Calculated properties

| crystal | symmetry | functional | result |
|---|---|---|---|
| Hf4Al3 | No. 191 | r²SCAN | formation enthalpy -0.45 eV atom⁻¹ |
| CaMn2SbN | No. 63 | r²SCAN | maximum local moment m_max 3.16 Bohr magnetons; J_s 0.00 T; magnetic energy difference ΔE = E_other − E_FM (lowest-energy other order) -385.4 meV per magnetic atom |